[LDA] cubic intermetallic ScIr₂In in Fm3̄m, neutral antisite scandium on the indium sublattice (ScIn), 32-atom supercell (remark: doubtful: the average over energy may be far from the value at the Fermi level itself, and can even change the other way): mean density of states in a window of roughly ±0.4 eV centred on EF = 0.320 states/eV per atom